Simulation summary

amorphous SiO$_{2}$ with 4.1 × 10¹⁴ F atoms/cm², etch step (*O)2SiF2 + CF2(g) → (*O)SiF2-CF2-*O (CF2 inserting into the Si-O back bond; once the site has reacted with 1 HF), site with one Si having initial d(Si–F) = 1.56, 1.57 Å and d(Si–O) = 1.60, 1.60 Å, breaking the 1.60 Å bond, cell area 1.45 nm² | transition-state theory on rev-vdW-DF2//r2SCAN+rVV10 (remark: r2SCAN+rVV10 missed its lab check on barriers; one patch of a glass that a learned potential made; one site of one small amorphous model; the surface is metastable, as it has a lower form) | log10 of the rate of crossing the barrier in s⁻¹ (from the gas at 1 Torr, per free site, 25 °C): -5.0 | log10 of the rate of crossing the barrier in s⁻¹ (from the gas at 1 Torr, per free site, 250 °C): -2.5 | log10 of the rate of crossing the barrier in s⁻¹ (from the gas at 1 Torr, per free site, 600 °C): -1.0 | log10 of the rate constant of crossing the barrier in s⁻¹ (from the adsorbed state, 25 °C): 2.2 | log10 of the rate constant of crossing the barrier in s⁻¹ (from the adsorbed state, 250 °C): 5.7
hydroxylated (010) surface of β-Ga$_{2}$O$_{3}$ with terminal and bridging OH densities of 5.8 and 5.8 nm⁻², respectively, reaction O-GaEt2* + O3 → O-GaEt(CH2CH2-OOOH)* (oxidant's insertion; following O-H* + GaEt3 → O-GaEt2* + C2H6; the grafted Ga is bonded to one O and one OH of the surface), 1.37 nm² supercell | transition-state theory on ωB97M-V//r2SCAN+rVV10 (remark: not checked against measurements; a higher saddle may lie on the way; a lower path may exist; one determinant describes ozone poorly) | log10 of the rate of crossing the barrier in s⁻¹ (from the gas at 1 Torr, per free site, 300 °C): -2.5 | log10 of the rate of crossing the barrier in s⁻¹ (from the gas at 1 Torr, per free site, 400 °C): -1.8
fluorinated ($\bar{1}$11) facet of m-HfO$_{2}$ carrying 18.3 F per square nanometre, ligand transfer F* + SiFCl3 → Cl* + SiF2Cl2, which hands Cl to a top Hf atom (originally bonded to 5 F and 3 O), 1.31 nm² supercell | transition-state theory on ωB97M-V//r2SCAN+rVV10 (remark: r2SCAN+rVV10 missed its lab check on barriers; the barrier may be largely the molecule's release from another site; the products lie above the transition state; the starting site has a lower form; the surface is metastable, as it has a lower form) | log10 of the rate of crossing the barrier in s⁻¹ (from the gas at 1 Torr, per free site, 150 °C): -6.9 | log10 of the rate of crossing the barrier in s⁻¹ (from the gas at 1 Torr, per free site, 250 °C): -5.6 | log10 of the rate of crossing the barrier in s⁻¹ (from the gas at 1 Torr, per free site, 350 °C): -4.7 | log10 of the rate constant of crossing the barrier in s⁻¹ (from the adsorbed state, 150 °C): -1.9 | log10 of the rate constant of crossing the barrier in s⁻¹ (from the adsorbed state, 250 °C): 0.7 | log10 of the rate constant of crossing the barrier in s⁻¹ (from the adsorbed state, 350 °C): 2.4
Ge(100)-(2×1), with one F on each dimer atom, etch step (*Ge)2GeF2 + HCl(g) → (*Ge)GeClF2 + *GeH (HCl breaking the Ge-Ge back bond; once the site has reacted with 1 F2), 1.28 nm² cell | transition-state theory on RPBE//r2SCAN+rVV10 (remark: r2SCAN+rVV10 missed its lab check on barriers) | log10 of the rate of crossing the barrier in s⁻¹ (from the gas at 1 Torr, per free site, 25 °C): -27.3 | log10 of the rate of crossing the barrier in s⁻¹ (from the gas at 1 Torr, per free site, 250 °C): -14.5 | log10 of the rate of crossing the barrier in s⁻¹ (from the gas at 1 Torr, per free site, 600 °C): -7.5
H-covered 4H-SiC(0001), reaction SiH4(g) + H* → SiH3* + H2(g) (exchange with a surface group; the molecule's Si atom gives one of its own H atoms to the leaving group, and takes the surface's) at a surface Si atom, 0.98 nm² cell | transition-state theory on rev-vdW-DF2//r2SCAN+rVV10 (remark: not checked against measurements) | log10 of the rate of crossing the barrier in s⁻¹ (from the gas at 1 Torr, per free site, 1100 °C): -1.2 | log10 of the rate of crossing the barrier in s⁻¹ (from the gas at 1 Torr, per free site, 1350 °C): 0.1 | log10 of the rate of crossing the barrier in s⁻¹ (from the gas at 1 Torr, per free site, 1600 °C): 1.1
clean GaP(110) surface, reaction Bi(CH3)3(g) → Bi(CH3)2* + CH3* (dissociative adsorption; Bi(CH3)2 goes to the P atom and CH3 to the Ga atom) at two bonded surface atoms (bare Ga and bare P), cell area 1.25 nm² | transition-state theory on HSE06-D3(BJ)//r2SCAN+rVV10 (remark: r2SCAN+rVV10 missed its lab check on barriers) | log10 of the rate of crossing the barrier in s⁻¹ (from the gas at 1 Torr, per free site, 400 °C): 0.7 | log10 of the rate of crossing the barrier in s⁻¹ (from the gas at 1 Torr, per free site, 550 °C): 0.8 | log10 of the rate of crossing the barrier in s⁻¹ (from the gas at 1 Torr, per free site, 700 °C): 0.8 | log10 of the rate constant of crossing the barrier in s⁻¹ (from the adsorbed state, 400 °C): 3.5 | log10 of the rate constant of crossing the barrier in s⁻¹ (from the adsorbed state, 550 °C): 5.1 | log10 of the rate constant of crossing the barrier in s⁻¹ (from the adsorbed state, 700 °C): 6.2
(100)-oriented Si$_{0.5}$Ge$_{0.5}$ with a 2×1 surface whose dimer atoms each carry one Cl, etch step (*Ge)(*Si)GeCl2 + H(g) → (*Ge)GeHCl2 + *Si• (H• breaking the Ge-Si back bond, from the Ge side; once the site has reacted with 1 Cl2), at a site with one Ge that starts bonded to Cl at 2.18, Cl at 2.27, Si at 2.44 and Ge at 2.52 Å, whose 2.44 Å bond breaks, 1.22 nm² cell | transition-state theory on HSE06-D3(BJ)//r2SCAN+rVV10 (remark: this method missed its lab check on barriers; a lower path may exist; for an etchant aimed at that atom, though a free one may go elsewhere; includes the strain of a crowded layer; one random arrangement of the alloy; semilocal DFT tends to lower or remove radicals' barriers) | log10 of the rate of crossing the barrier in s⁻¹ (from the gas at 1 Torr, per free site, 25 °C): 3.3 | log10 of the rate of crossing the barrier in s⁻¹ (from the gas at 1 Torr, per free site, 250 °C): 4.2 | log10 of the rate of crossing the barrier in s⁻¹ (from the gas at 1 Torr, per free site, 600 °C): 4.8
clean GaAs(110) surface, reaction PH3(g) → PH2* + H* (dissociative adsorption; PH2 goes to the Ga atom and H to the Bi atom) at two bonded surface atoms (bare Ga and bare Bi), 1.35 nm² supercell | transition-state theory on r2SCAN+rVV10 (remark: this method missed its lab check on barriers; a higher saddle may lie on the way) | log10 of the rate of crossing the barrier in s⁻¹ (from the gas at 1 Torr, per free site, 400 °C): -3.1 | log10 of the rate of crossing the barrier in s⁻¹ (from the gas at 1 Torr, per free site, 550 °C): -2.0 | log10 of the rate of crossing the barrier in s⁻¹ (from the gas at 1 Torr, per free site, 700 °C): -1.1 | log10 of the rate constant of crossing the barrier in s⁻¹ (from the adsorbed state, 400 °C): 1.9 | log10 of the rate constant of crossing the barrier in s⁻¹ (from the adsorbed state, 550 °C): 3.9 | log10 of the rate constant of crossing the barrier in s⁻¹ (from the adsorbed state, 700 °C): 5.4
hydroxylated wurtzite ZnO(0001), with 5.6 bridging OH per nm², reaction O-ZnMe* + H2O → O-Zn(OH)* + CH4 (co-reactant's ligand exchange; following O-H* + ZnMe2 → O-ZnMe* + CH4; the grafted Zn is bonded to one O and one OH of the surface), 1.08 nm² cell | transition-state theory on r2SCAN+rVV10 (remark: this method missed its lab check on barriers; a lower path may exist; the barrier may be largely the molecule's release from another site; the polar slab has an unscreened field) | log10 of the rate of crossing the barrier in s⁻¹ (from the gas at 1 Torr, per free site, 300 °C): 1.0 | log10 of the rate of crossing the barrier in s⁻¹ (from the gas at 1 Torr, per free site, 400 °C): 1.1 | log10 of the rate constant of crossing the barrier in s⁻¹ (from the adsorbed state, 100 °C): -3.0 | log10 of the rate constant of crossing the barrier in s⁻¹ (from the adsorbed state, 200 °C): 0.3 | log10 of the rate constant of crossing the barrier in s⁻¹ (from the adsorbed state, 300 °C): 2.5 | log10 of the rate constant of crossing the barrier in s⁻¹ (from the adsorbed state, 400 °C): 4.1
(0001)-oriented beta-Si$_{3}$N$_{4}$ with surface concentrations of 6.0 NH$_{2}$/nm2 and 6.0 NH/nm2, reaction Si-N-H* + AlMe3 → Si-N-AlMe2* + CH4 (next cycle's ligand exchange; following N-H* + SiCl4 → N-SiCl3* + HCl and then N-SiCl3* + NH3 → N-SiCl2(NH2)* + HCl and then N-SiCl2(NH2)* + NH3 → N-SiCl(NH2)2* + HCl and then N-SiCl(NH2)2* + NH3 → N-Si(NH2)3* + HCl; the grafted Si is bonded to one NH of the surface), cell area 1.50 nm² | transition-state theory on HSE06-D3(BJ)//r2SCAN+rVV10 with a ωB97M-V cluster correction (remark: r2SCAN+rVV10 missed its lab check on barriers) | log10 of the rate of crossing the barrier in s⁻¹ (from the gas at 1 Torr, per free site, 400 °C): 0.7 | log10 of the rate constant of crossing the barrier in s⁻¹ (from the adsorbed state, 100 °C): -5.9 | log10 of the rate constant of crossing the barrier in s⁻¹ (from the adsorbed state, 200 °C): -2.2 | log10 of the rate constant of crossing the barrier in s⁻¹ (from the adsorbed state, 300 °C): 0.2 | log10 of the rate constant of crossing the barrier in s⁻¹ (from the adsorbed state, 400 °C): 2.0
Si(100)-2×1 with the dangling bond of every dimer atom saturated by one H, etch step Br2(g) → Br (on a further Si and a further Si) + Br (on a further Si), with the surface's Si-Si parted (the first reaction of Br2 near the Si-Si back bond of (*Si)2SiBr2; once the site has reacted with 1 HBr), cell area 1.18 nm² | transition-state theory on rev-vdW-DF2//r2SCAN+rVV10 (remark: r2SCAN+rVV10 missed its lab check on barriers; a lower path may exist; another bond may react more easily) | log10 of the rate of crossing the barrier in s⁻¹ (from the gas at 1 Torr, per free site, 25 °C): 2.3 | log10 of the rate of crossing the barrier in s⁻¹ (from the gas at 1 Torr, per free site, 250 °C): 2.1 | log10 of the rate of crossing the barrier in s⁻¹ (from the gas at 1 Torr, per free site, 600 °C): 2.1 | log10 of the rate constant of crossing the barrier in s⁻¹ (from the adsorbed state, 25 °C): 5.7 | log10 of the rate constant of crossing the barrier in s⁻¹ (from the adsorbed state, 250 °C): 8.4 | log10 of the rate constant of crossing the barrier in s⁻¹ (from the adsorbed state, 600 °C): 9.8
biaxially strained (+3.0%) GaN(0001) with H termination outside the reaction site, reaction NH3(g) + CH3* → NH2* + CH4(g) (exchange with a surface group; the molecule's H atom bonds to the surface group's C atom, and the rest of the molecule stays on the surface) at a surface Ga atom, 0.75 ML H coverage, H on an adjacent Ga, 1.11 nm² surface cell | transition-state theory on RPBE//r2SCAN+rVV10 (remark: not checked against measurements) | log10 of the rate of crossing the barrier in s⁻¹ (from the gas at 1 Torr, per free site, 700 °C): 0.2 | log10 of the rate of crossing the barrier in s⁻¹ (from the gas at 1 Torr, per free site, 900 °C): 0.6 | log10 of the rate of crossing the barrier in s⁻¹ (from the gas at 1 Torr, per free site, 1100 °C): 0.9 | log10 of the rate constant of crossing the barrier in s⁻¹ (from the adsorbed state, 700 °C): 5.9 | log10 of the rate constant of crossing the barrier in s⁻¹ (from the adsorbed state, 900 °C): 7.1 | log10 of the rate constant of crossing the barrier in s⁻¹ (from the adsorbed state, 1100 °C): 8.0
α-AlF3(11-20), ligand transfer F* + SiCl2(CH3)2 → Cl* + SiFCl(CH3)2, which hands Cl to a top Al atom (originally bonded to 5 F), 1.39 nm² cell | transition-state theory on ωB97M-V//r2SCAN+rVV10 (remark: r2SCAN+rVV10 missed its lab check on barriers; the products lie above the transition state) | log10 of the rate of crossing the barrier in s⁻¹ (from the gas at 1 Torr, per free site, 250 °C): 4.3 | log10 of the rate of crossing the barrier in s⁻¹ (from the gas at 1 Torr, per free site, 350 °C): 3.5 | log10 of the rate constant of crossing the barrier in s⁻¹ (from the adsorbed state, 150 °C): 5.4 | log10 of the rate constant of crossing the barrier in s⁻¹ (from the adsorbed state, 250 °C): 6.7 | log10 of the rate constant of crossing the barrier in s⁻¹ (from the adsorbed state, 350 °C): 7.5
Cl-covered Ge(001)-2×1, reaction P(SiH3)3(g) + Cl* → P(SiH3)2* + SiH3Cl(g) (exchange with a surface group; the two bonds swap partners) at a surface Sn atom next to Ge, 2.56 nm² supercell | transition-state theory on HSE06-D3(BJ)//r2SCAN+rVV10 (remark: not checked against measurements) | log10 of the rate of crossing the barrier in s⁻¹ (from the gas at 1 Torr, per free site, 300 °C): -1.2 | log10 of the rate of crossing the barrier in s⁻¹ (from the gas at 1 Torr, per free site, 400 °C): -1.2 | log10 of the rate of crossing the barrier in s⁻¹ (from the gas at 1 Torr, per free site, 500 °C): -1.1 | log10 of the rate constant of crossing the barrier in s⁻¹ (from the adsorbed state, 300 °C): 6.0 | log10 of the rate constant of crossing the barrier in s⁻¹ (from the adsorbed state, 400 °C): 7.0 | log10 of the rate constant of crossing the barrier in s⁻¹ (from the adsorbed state, 500 °C): 7.7
clean AlN(11$\bar{2}$0) surface, reaction GeH4(g) → GeH3* + H* (dissociative adsorption; GeH3 goes to the N atom and H to the Al atom) at two bonded surface atoms (bare Al and bare N), cell area 1.07 nm² | transition-state theory on r2SCAN+rVV10 (remark: this method missed its lab check on barriers) | log10 of the rate of crossing the barrier in s⁻¹ (from the gas at 1 Torr, per free site, 1100 °C): 1.9 | log10 of the rate of crossing the barrier in s⁻¹ (from the gas at 1 Torr, per free site, 1350 °C): 2.0 | log10 of the rate of crossing the barrier in s⁻¹ (from the gas at 1 Torr, per free site, 1600 °C): 2.2 | log10 of the rate constant of crossing the barrier in s⁻¹ (from the adsorbed state, 1100 °C): 9.5 | log10 of the rate constant of crossing the barrier in s⁻¹ (from the adsorbed state, 1350 °C): 9.8 | log10 of the rate constant of crossing the barrier in s⁻¹ (from the adsorbed state, 1600 °C): 10.0
TiN(111) surface with every next-layer N site occupied by NH, reaction N-H* + SiCl4 → N-SiCl3* + HCl (first ligand exchange), 0.93 nm² supercell | transition-state theory on r2SCAN+rVV10 (remark: this method missed its lab check on barriers; a higher saddle may lie on the way) | log10 of the rate of crossing the barrier in s⁻¹ (from the gas at 1 Torr, per free site, 100 °C): -9.0 | log10 of the rate of crossing the barrier in s⁻¹ (from the gas at 1 Torr, per free site, 200 °C): -6.9 | log10 of the rate of crossing the barrier in s⁻¹ (from the gas at 1 Torr, per free site, 300 °C): -5.5 | log10 of the rate of crossing the barrier in s⁻¹ (from the gas at 1 Torr, per free site, 400 °C): -4.5 | log10 of the rate constant of crossing the barrier in s⁻¹ (from the adsorbed state, 100 °C): -2.8 | log10 of the rate constant of crossing the barrier in s⁻¹ (from the adsorbed state, 200 °C): 0.2
amorphous HfF$_{4}$ model, ligand transfer F* + TiCl4 → Cl* + TiFCl3, which hands Cl to a top Hf atom (originally bonded to 6 F), 1.39 nm² supercell | transition-state theory on rev-vdW-DF2//r2SCAN+rVV10 (remark: r2SCAN+rVV10 missed its lab check on barriers; a higher saddle may lie on the way; a lower path may exist; one site of one small amorphous model; the products lie above the transition state) | log10 of the rate of crossing the barrier in s⁻¹ (from the gas at 1 Torr, per free site, 250 °C): 3.8 | log10 of the rate of crossing the barrier in s⁻¹ (from the gas at 1 Torr, per free site, 350 °C): 3.2 | log10 of the rate constant of crossing the barrier in s⁻¹ (from the adsorbed state, 150 °C): 11.2 | log10 of the rate constant of crossing the barrier in s⁻¹ (from the adsorbed state, 250 °C): 11.4 | log10 of the rate constant of crossing the barrier in s⁻¹ (from the adsorbed state, 350 °C): 11.5
clean GaAs(111)A-2×2, reaction H2O(g) → OH* + H* (dissociative adsorption; OH goes to the Ga atom and H to the As atom) at two bonded surface atoms (bare Ga and bare As), 1.66 nm² cell | transition-state theory on ωB97M-V//r2SCAN+rVV10 (remark: r2SCAN+rVV10 missed its lab check on barriers) | log10 of the rate of crossing the barrier in s⁻¹ (from the gas at 1 Torr, per free site, 400 °C): -4.0 | log10 of the rate of crossing the barrier in s⁻¹ (from the gas at 1 Torr, per free site, 550 °C): -2.7 | log10 of the rate of crossing the barrier in s⁻¹ (from the gas at 1 Torr, per free site, 700 °C): -1.8 | log10 of the rate constant of crossing the barrier in s⁻¹ (from the adsorbed state, 400 °C): 2.3 | log10 of the rate constant of crossing the barrier in s⁻¹ (from the adsorbed state, 550 °C): 4.1 | log10 of the rate constant of crossing the barrier in s⁻¹ (from the adsorbed state, 700 °C): 5.3
amorphous Si2N2O with 1.7 NH2, 3.4 OH and 3.4 NH per nm², etch step (*N)(*O)2Si(OH) + H2O(g) → (*O)2Si(OH)2 + *NH (H2O breaking the Si-N back bond), at the Si that starts bonded to O at 1.62, O at 1.63, O at 1.63 and N at 1.71 Å, whose 1.71 Å bond breaks, 1.18 nm² cell | transition-state theory on RPBE//r2SCAN+rVV10 (remark: r2SCAN+rVV10 missed its lab check on barriers; a higher saddle may lie on the way; its edge-sharing tetrahedra may be unusually reactive; one patch of a glass that a learned potential made; one site of one small amorphous model; the surface is metastable, as it has a lower form) | log10 of the rate of crossing the barrier in s⁻¹ (from the gas at 1 Torr, per free site, 250 °C): -10.1 | log10 of the rate of crossing the barrier in s⁻¹ (from the gas at 1 Torr, per free site, 600 °C): -5.2 | log10 of the rate constant of crossing the barrier in s⁻¹ (from the adsorbed state, 25 °C): -13.3 | log10 of the rate constant of crossing the barrier in s⁻¹ (from the adsorbed state, 250 °C): -2.0 | log10 of the rate constant of crossing the barrier in s⁻¹ (from the adsorbed state, 600 °C): 4.0
bare TiO$_{2}$ anatase (101), reaction SiH2Cl2 → SiH2Cl* + Cl* (dissociative adsorption), cell area 1.16 nm² | transition-state theory on rev-vdW-DF2//r2SCAN+rVV10 (remark: r2SCAN+rVV10 missed its lab check on barriers; other bonds change too) | log10 of the rate of crossing the barrier in s⁻¹ (from the gas at 1 Torr, per free site, 200 °C): 4.1 | log10 of the rate of crossing the barrier in s⁻¹ (from the gas at 1 Torr, per free site, 300 °C): 3.6 | log10 of the rate of crossing the barrier in s⁻¹ (from the gas at 1 Torr, per free site, 400 °C): 3.3 | log10 of the rate constant of crossing the barrier in s⁻¹ (from the adsorbed state, 100 °C): 8.6 | log10 of the rate constant of crossing the barrier in s⁻¹ (from the adsorbed state, 200 °C): 9.4 | log10 of the rate constant of crossing the barrier in s⁻¹ (from the adsorbed state, 300 °C): 9.9